Simulation summary

formula  symmetry  case  theory  result
monoclinic FeO7P2Sr(100)  P21/c  outermost layer SrO, subsurface PO  r²SCAN+U  atom-projected moment m of the Fe atoms closest to the surface 3.28 μB
orthorhombic Cu3F8Sn(001)  C222  outermost layer a half layer of CuF2, subsurface Cu  DFT-r2SCAN  atom-projected moment m of the Cu atoms closest to the surface 0.37 μB
orthorhombic O4ScW(010)  Cmmm  outermost layer O, subsurface ScWO2  r²SCAN+U  atom-projected moment m of the W atoms closest to the surface 0.46 μB
monoclinic Ag3F8(10-1)  P21/c  outermost layer a half layer of Ag, subsurface AgF3  DFT-r2SCAN  atom-projected moment m of the Ag atoms closest to the surface 0.52 μB
hexagonal InRhU(10-10)  P-62m  outermost layer a half layer of InRhU, subsurface In  DFT-r2SCAN  atom-projected moment m of the U atoms closest to the surface 2.33 μB
TlTi5Se8  C2/m  (010) surface, ending in TlTi5Se8 over TlTi5Se8  DFT-r2SCAN  atom-projected moment m of the Ti atoms closest to the surface 0.64 μB
orthorhombic AlGdO3(121)  Imma  outermost layer 2 O, subsurface O  DFT-r2SCAN  atom-projected moment m of the Gd atoms closest to the surface 6.84 μB
monoclinic AgO6PtTe(112)  C2/c  outermost layer 2 O, subsurface 2 O and PtTe  DFT-r2SCAN  atom-projected moment m of the Ag atoms closest to the surface 0.20 μB
IrF5  C2/c  (100) surface, ending in F over F and IrF  r²SCAN+rVV10  atom-projected moment m of the Ir atoms closest to the surface 0.83 μB
SnVSbO6  P42nm  (110) surface, ending in 3 O over Sn2V2Sb2O6  r²SCAN+U  atom-projected moment m of the V atoms closest to the surface 0.80 μB
tetragonal B2GeMn5(001)  I4/mcm  outermost layer a half layer of Ge, subsurface 2 Mn  DFT-r2SCAN  atom-projected moment m of the Mn atoms closest to the surface 3.14 μB
cubic SrRuO3  Pm-3m  (221) surface, ending in half a plane of RuO2 over SrO  DFT-r2SCAN  atom-projected moment m of the Ru atoms closest to the surface 0.43 μB